Calculated properties

| Crystal | Space group | Case | Functional | Remark | Result |
|---|---|---|---|---|---|
| tetragonal B2 Re1 Ti2 | No. 127 | neutral V(Re) defect, 30-atom cell | PBEsol | - | density of states within about 0.4 eV of the Fermi energy 0.412 states/eV per atom |
| monoclinic C5 Mo6 | No. 12 | - | PBE | - | density of states within about 0.4 eV of the Fermi energy 0.600 states/eV per atom |
| Ta3CN2 | Imm2 | Si substituting for C (site 2 of 2), 16.7% Si | PBE | - | density of states within about 0.4 eV of the Fermi energy 0.409 states/eV per atom |
| hP12-WB2 | - | neutral V(B) defect (site 2 of 3), 48-atom cell | PBE | - | density of states within about 0.4 eV of the Fermi energy 0.286 states/eV per atom |
| CuCr2Se4 | I41/amd | Sb substituting for Cu, 1 in 4 | BLYP | doubtful: the average over energy may be far from the value at the Fermi level itself, and can even change the other way | density of states within about 0.4 eV of the Fermi energy 0.259 states/eV per atom |
| trigonal Al3 Cu2 | No. 164 | neutral O(i) defect, 30-atom cell | AM05 | - | density of states within about 0.4 eV of the Fermi energy 0.252 states/eV per atom |
| cubic Ca1 Rh2 | No. 227 | neutral O(i) defect, 24-atom cell | PBEsol | - | density of states within about 0.4 eV of the Fermi energy 0.863 states/eV per atom |
| cubic Ru1 Si2 | No. 225 | - | PBE | doubtful | density of states within about 0.4 eV of the Fermi energy 0.634 states/eV per atom |
| tetragonal Ag2 Si2 Sr1 | No. 139 | neutral Ag(Si) defect, 25-atom cell | r2SCAN+SOC | - | density of states within about 0.4 eV of the Fermi energy 0.311 states/eV per atom |
| GeSc2Se2Te2 | R3m | Cl substituting for Se (3-fold site), 1 in 8 | r2SCAN | - | density of states within about 0.4 eV of the Fermi energy 0.279 states/eV per atom |
| hexagonal C1 Ta1 | No. 186 | neutral C(i) defect, 36-atom cell | r2SCAN | - | density of states within about 0.4 eV of the Fermi energy 0.349 states/eV per atom |
| HfSSe | P-6m2 | Te substituting for Se, 1 in 8 | PW91 | doubtful: the average over energy may be far from the value at the Fermi level itself, and can even change the other way | density of states within about 0.4 eV of the Fermi energy 0.260 states/eV per atom |
| orthorhombic Co1 Ni1 Si4 | No. 74 | neutral Co(Ni) defect (site 1 of 2), 24-atom cell | PBE | - | density of states within about 0.4 eV of the Fermi energy 0.236 states/eV per atom |
| body-centered cubic Au | - | neutral H(i) defect, 32-atom cell | PBE | - | density of states within about 0.4 eV of the Fermi energy 0.282 states/eV per atom |
| Ta3NbS7Se | P3m1 | neutral S vacancy (site 5 of 7), 36-atom cell | r2SCAN+D3(BJ) | - | density of states within about 0.4 eV of the Fermi energy 0.554 states/eV per atom |
| trigonal Pt1 Se1 Te1 | No. 156 | - | LDA | doubtful | density of states within about 0.4 eV of the Fermi energy 0.335 states/eV per atom |
| rhombohedral ordered Cd0.2Mg0.8Se0.2Te0.8 | No. 166 | Sb(Mg) defect (next to 6 Te), 6.25% Sb | PBEsol | - | density of states within about 0.4 eV of the Fermi energy 0.094 states/eV per atom |
| hexagonal Ge2 La2 Pt1 Zn1 | No. 187 | neutral V(Ge) defect (next to 3 Pt), 24-atom cell | AM05 | - | density of states within about 0.4 eV of the Fermi energy 0.666 states/eV per atom |
| orthorhombic PdS2 | Pbca | - | LDA | - | density of states within about 0.4 eV of the Fermi energy 0.190 states/eV per atom |
| hexagonal Au5 Eu1 | No. 191 | - | r2SCAN | doubtful | density of states within about 0.4 eV of the Fermi energy 0.850 states/eV per atom; spin polarization around the Fermi energy 58.67 % |
| monoclinic ordered Hf0.25Zr0.5Ti0.25Si | No. 6 | neutral V(Hf) defect, 32-atom cell | PBE | - | density of states within about 0.4 eV of the Fermi energy 0.438 states/eV per atom |
| cubic B6 Y1 | No. 221 | - | r2SCAN | - | density of states within about 0.4 eV of the Fermi energy 0.120 states/eV per atom |
| trigonal C1 Ge1 Si14 | No. 156 | Sn(Ge) defect, 1 in 4 | GFN1-xTB (tight binding) | - | density of states within about 0.4 eV of the Fermi energy 0.099 states/eV per atom |
| monoclinic Al6 Nb1 Ti1 | No. 12 | neutral V(Al) defect (next to 8 Al, 3 Nb and 1 Ti), 24-atom cell | PBEsol | - | density of states within about 0.4 eV of the Fermi energy 0.508 states/eV per atom |